DFT results

crystal	symmetry	system	method	remark	result
orthorhombic La2Al3Ga	Pmm2	-	OFR2	doubtful	density of states N(E) averaged over approximately EF ± 0.2 eV 0.606 states/eV per atom
monoclinic SnAu2Sb	Pm	-	r²SCAN	-	density of states N(E) averaged over approximately EF ± 0.2 eV 0.408 states/eV per atom; average vF 10.78 10⁵ m/s
tetragonal ScPt5Al2	I4/mmm	on the lattice of YPt5Al2	PBEsol	-	density of states N(E) averaged over approximately EF ± 0.2 eV 0.214 states/eV per atom
ZrNbCu2Si4	P4mm	-	HSE06	-	density of states N(E) averaged over approximately EF ± 0.2 eV 0.145 states/eV per atom
CaIrRhO6	P312	on the lattice of BaIrRhO6	r²SCAN	-	density of states N(E) averaged over approximately EF ± 0.2 eV 0.598 states/eV per atom; spin polarisation of the electronic states near the Fermi level 65.69 %; largest local magnetic moment (spin contribution) 0.891 μB
tetragonal Sc3RhGa2	P4/mmm	-	mBEEF	doubtful: the cell isn't fully relaxed	density of states N(E) averaged over approximately EF ± 0.2 eV 0.455 states/eV per atom
Cu3P2	P-4m2	-	HSE06	-	density of states N(E) averaged over approximately EF ± 0.2 eV 0.307 states/eV per atom
rhombohedral Ti3MoC3N	R3m	-	r²SCAN+SOC	-	density of states N(E) averaged over approximately EF ± 0.2 eV 0.368 states/eV per atom
monoclinic PtPdIn	C2/m	-	r²SCAN	-	density of states N(E) averaged over approximately EF ± 0.2 eV 0.303 states/eV per atom
Ta2MoPd	Fm-3m	on the lattice of Hf2MoPd	PBEsol	-	density of states N(E) averaged over approximately EF ± 0.2 eV 1.076 states/eV per atom; average vF 3.397 10⁵ m/s; intraband plasma frequency ωp (isotropic average) 5.391 eV; orientation-averaged ρλ product 7.040 10⁻¹⁶ Ω m²
orthorhombic RuLiO3	Pmmm	-	LDA	-	density of states N(E) averaged over approximately EF ± 0.2 eV 0.693 states/eV per atom
rock-salt TaC	Fm-3m	+0.8% biaxial strain in the (110) plane	rev-vdW-DF2	-	density of states N(E) averaged over approximately EF ± 0.2 eV 0.315 states/eV per atom; average vF 9.491 10⁵ m/s; total energy per atom referenced to zero strain 2.794 meV/atom; average of the two in-plane principal stresses (tension taken as positive) 5.124 GPa
AgAl	P42/mmc	-	TPSS	-	density of states N(E) averaged over approximately EF ± 0.2 eV 0.310 states/eV per atom
trigonal LaZrCo2Si2	P-3m1	-1% biaxial strain in the (0001) plane	HSE12s+SOC	-	density of states N(E) averaged over approximately EF ± 0.2 eV 0.425 states/eV per atom; total energy per atom referenced to zero strain 2.463 meV/atom; average of the two in-plane principal stresses (tension taken as positive) -2.227 GPa
monoclinic SrCdIn	C2/m	-	r²SCAN+SOC	-	density of states N(E) averaged over approximately EF ± 0.2 eV 0.422 states/eV per atom
trigonal HfZrSe3Te	P3m1	-	LDA	-	density of states N(E) averaged over approximately EF ± 0.2 eV 0.199 states/eV per atom